Formula	Space group	Case	Method	Remark	Result	observed
Bi2BaO4	#12	-	r²SCAN+rVV10	-	bulk modulus 29 GPa	-
NbKSe2	#160	-	r²SCAN+rVV10	-	density 5.34 g/cm³; energy above competing phases 8 meV/atom; cohesive energy 4.47 eV/atom	-
Hg2SO3F4	P21/c	(100) surface	r²SCAN+rVV10	-	semilocal ionisation energy 8.38 eV; semilocal electron affinity 6.83 eV	-
Pt2Pd5Fe2	#8	-	DFT (r2SCAN)	-	energy of formation -0.2 eV per atom	-
HgAgZr4Hf2	#47	-	r²SCAN+rVV10	-	shear modulus 59 GPa; Young's modulus 150 GPa	-
OsSi22O44(PO4)	C2	-	DFT (r2SCAN)	the magnetic order is undecided	net moment 0.0 μB per atom	-
In2MgSe4	#82	-	hybrid DFT (HSE06)	-	calculated band gap 2.3 eV	-
Ta2HfC2	#70	-	DFT (r2SCAN)	-	volume 13 Å³ per atom	-
Al8GaCu3O15	#1	-	r²SCAN, averaged at 300 K, over all directions	-	mean hole mass 4.49 mₑ	-
ordered Hg0.45Zn0.55Se0.8S0.2	#82	-	r²SCAN+rVV10	-	binding energy of a hydrogen-like donor 4.6 meV; orbital radius of a hydrogen-like donor 106.9 Å; static permittivity that screens a point charge 14.6	-
V3CoO9	#15	(100) surface plane, on: cation, u: Co 0.1 V 0.1	r²SCAN+U with 0.1 eV on Co and 0.1 eV on V	-	adsorption energy of H2O on a metal or metalloid ion -1.12 eV; adsorption energy of NH3 on a metal or metalloid ion -1.50 eV; adsorption energy of H2O on a metal or metalloid ion less that of NH3 0.39 eV	-
AlCd2Pd2	#139	(001) surface plane	DFT (r2SCAN)	-	surface energy 0.8 J/m²	-
pyrochlore Hf2La2O7	-	(211) surface plane	DFT (r2SCAN)	-	surface energy 1.9 J/m²	-
NiHfSi	#62	-	DFT (r2SCAN)	-	spin polarisation of the current, negative for the minority spin 0.00 %; lowest plasma frequency of any direction 1.02 eV; highest plasma frequency of any direction 1.22 eV; resistivity times mean free path 116.4 10⁻¹⁶ Ω m²; resistivity times mean free path, along the best axis 96.1 10⁻¹⁶ Ω m²; resistivity times mean free path, along the worst axis 140.2 10⁻¹⁶ Ω m²	-
VTiMgO4	#91	(001) surface plane	DFT (r2SCAN)	on (001), N next to Mg and V, H to Mg	energy of NH3's fragments side by side in r2SCAN -1.49 eV	-
ordered K0.125Na0.875	#225	-	DFT (r2SCAN)	-	density 0.99 g/cm³; energy above competing phases 26 meV/atom; cohesive energy 1.03 eV/atom; states at Fermi level 0.49 per eV per atom	-
V9NiO15	#2	-	DFT (r2SCAN)	-	density 5.08 g/cm³; energy above competing phases 28 meV/atom; cohesive energy 6.11 eV/atom; states at Fermi level 0.37 per eV per atom	-
Be4CdTe5	#82	-	DD-RSH-CAM with spin-orbit coupling	-	calculated excess of the least direct gap over the band gap by DD-RSH-CAM 0.68 eV	-
ordered ScSb0.5As0.5	#166	-	DFT (r2SCAN)	-	volume 23 Å³ per atom	-
CuPt2O3	Cccm	-	DFT (r2SCAN)	-	shear modulus 50 GPa; Young's modulus 138 GPa	-
Ta2Cd2O7	#227	-	DFT (r2SCAN)	-	energy of formation -2.5 eV per atom	-
AlIr5Mg2B2	#127	-	DFT (r2SCAN)	-	volume 13 Å³ per atom	-
CrBa2S4	#139	-	DFT (r2SCAN)	-	bulk modulus 54 GPa	-
NbMo4As4	I4/m	-	r²SCAN+rVV10	-	calculated band gap 0.0 eV	-
IrSr2SbO6	#14	-	hybrid DFT (HSE06)	-	calculated band gap 1.9 eV	-
GaZr4P2Te4	P2/m	-	DFT (r2SCAN)	-	density 5.93 g/cm³; energy above competing phases 47 meV/atom; cohesive energy 4.90 eV/atom; states at Fermi level 0.35 per eV per atom	-
SrSiO3	#15	-	DFT (r2SCAN)	-	energy of formation -3.2 eV per atom	SrSiO3 (monoclinic, C2): formation enthalpy -1634 kJ/mol, or -3.387 eV/atom (298 K)
FeCeGe2	#71	-	DFT (r2SCAN)	-	energy of formation -0.5 eV per atom	-
CdCa3O4	#129	-	r²SCAN+rVV10	-	density 4.58 g/cm³; energy above competing phases 9 meV/atom; cohesive energy 5.21 eV/atom	-
In13GdSe21	#143	-	hybrid DFT (HSE06)	-	calculated band gap 1.4 eV	-
Mg3AgTlTe5	#1	(10-1) surface plane	r²SCAN+rVV10	-	surface energy 0.5 J/m²	-
Co2Te3O12	#35	-	DFT (r2SCAN)	-	density 5.99 g/cm³; energy above competing phases 114 meV/atom; cohesive energy 3.92 eV/atom	-